SnC (space group P63mc) was studied in PBEsol, where its formation enthalpy equals 0.75 eV per atom.
Within PBEsol, Li5TiNAs2 (space group P4/mmm) is found to have a formation enthalpy of -0.76 eV per atom.
Within MS2, SiC (space group Cm) (remark: doubtful: it includes the strain energy of another functional's geometry) is found to have a formation enthalpy of 0.66 eV per atom. As measured, SiC (cubic, beta, F-43m) has a formation enthalpy of -65.3 kJ/mol (298.15 K).
ZrTiV4Si12 (space group P2) was studied in RPBE (remark: doubtful: it includes the strain energy of another functional's geometry), where its formation enthalpy equals -0.43 eV per atom.
BiIn3SeTe5 (space group Cm) was studied in MACE-MPA-0+D3(BJ) (machine-learned potential), where its formation enthalpy equals -0.26 eV per atom.
Within PBEsol, CSiO4 (space group P21) is found to have a formation enthalpy of -1.88 eV per atom.
CoPdGe (space group P4/nmm) was studied in AM05, where its formation enthalpy equals -0.36 eV per atom.
ordered Hf0.8Zr0.2N (space group R-3m) was studied in AM05, where its formation enthalpy equals -2.05 eV per atom.
HfSnO4 (space group I41/a) was studied in MACE-MPA-0 (machine-learned potential), where its formation enthalpy equals -2.68 eV per atom.
Within PBE+U, Ni4Pb2O9F2 (space group C2/m) is found to have a formation enthalpy of -1.03 eV per atom.
Na3Fe2O4 (space group Cmcm) was studied in PBE+U, where its formation enthalpy equals -1.59 eV per atom.
Li2Ti3VO8 (space group P63mc) was studied in PBE+U, where its formation enthalpy equals -3.09 eV per atom.
Within PW91, Ta2CuAl (space group Pmmm) (remark: doubtful: it includes the strain energy of another functional's geometry) is found to have a formation enthalpy of -0.07 eV per atom.
HfTiTaN3 (space group P3m1) was studied in r²SCAN (remark: doubtful: it includes the strain energy of another functional's geometry), where its formation enthalpy equals -1.66 eV per atom.
Al6Te2Se3S (space group Cm) was studied in r2SCAN+D3(BJ), where its formation enthalpy equals -0.70 eV per atom.
Within r²SCAN, HfSn (space group P213) (remark: doubtful: it includes the strain energy of another functional's geometry) is found to have a formation enthalpy of -0.30 eV per atom.